Calculations on Co8Pd (space group I4/mmm) with r2SCAN yield a states at the Fermi level of 0.69 per eV per atom.
Calculations on Rb2SrZn2Se4 (space group C2/m) with r2SCAN+rVV10 yield a mean Bader charge (Rb) of 0.80 e, a mean Bader charge (Sr) of 1.48 e, a mean Bader charge (Zn) of 0.76 e and a mean Bader charge (Se) of -1.15 e.
Calculations on C$_{24}$H$_{36}$F$_3$NO$_2$ (space group P1) with r2SCAN+rVV10 yield a hole mass (at 4° from a) of 25 m_e.
With r2SCAN+rVV10, we obtain for Al$_4$(P$_2$S$_6$)$_3$ (space group C2) an elastic constant (C11) of 125 GPa, an elastic constant (C12) of 30.3 GPa, an elastic constant (C13) of 3.7 GPa, an elastic constant (C22) of 126 GPa, an elastic constant (C23) of 4.0 GPa and an elastic constant (C33) of 35.6 GPa.
Calculations on NaTl$_2$TiCl$_6$ (sodium thallium titanium chloride) (space group P-1) with r2SCAN+U+rVV10 shifted to the HSE06 gap yield an onset of direct absorption at 1 per μm of 4.24 eV, a theoretical onset above band gap of 1.61 eV, an onset of direct absorption at 10 per μm of 4.77 eV, a direct absorption at 589 nm of 0.00 per μm and an efficiency of an ideal solar cell 0.5 μm thick by direct absorption of 0.8 %.
With r2SCAN, we obtain for IrCu$_4$Zn$_3$ intermetallic (space group Immm) a permittivity at 633 nm (ε1) of -7.6 and a permittivity at 633 nm (ε2) of 18.
Calculations on BaRu3Sn6 (space group Cmcm) with r2SCAN yield a states at the Fermi level per eV per atom of its element (Ba 5d) of 0.25, a states at the Fermi level per eV per atom of its element (Ru 4d) of 0.78, a states at the Fermi level per eV per atom of its element (Sn 5s) of 0.025 and a states at the Fermi level per eV per atom of its element (Sn 5p) of 0.20.
With r2SCAN+U, we obtain for SrCu$_2$(TeO$_3$)$_2$Cl$_2$ (space group P2$_1$) an electrons per atom (filled shells, Cu 3d) of 9.2, a band centre from the valence band top (filled shells, Cu 3d) of -3.34 eV, an electrons per atom (filled shells, Te 5s) of 1.4, a band centre from the valence band top (filled shells, Te 5s) of -8.22 eV, an electrons per atom (filled shells, Te 5p) of 1.9 and a band centre from the valence band top (filled shells, Te 5p) of -4.18 eV.